DFT results

- bare ruthenium(0001), full inhibitor layer of 1,3-dimethylimidazol-2-ylidene (bound by IMe → C5H7N2* + ½ H2), 1.57 nm² supercell, coverage of 3.8 molecules/nm²: r²SCAN+rVV10 diameter of the largest gap after removing the most weakly bound molecule 2.9 Å, van der Waals surface coverage 0.98, diameter of the largest gap in the layer 0.9 Å, mean height of the topmost atoms of the molecules above the surface 5.3 Å
- amorphous SiO2 film surface with an areal OH density of 4.1/nm², full inhibitor layer of bis(dimethylamino)dimethylsilane (bound by SiMe2(NMe2)2 + H* → SiC4H12N* + C2H7N), 1.45 nm² supercell, coverage of 2.1 molecules/nm²: r²SCAN+rVV10 (remark: one patch of a glass that a learned potential made; the slab has a lower form) diameter of the largest gap after removing the most weakly bound molecule 6.1 Å, van der Waals surface coverage 0.74, diameter of the largest gap in the layer 4.0 Å, mean height of the topmost atoms of the molecules above the surface 3.8 Å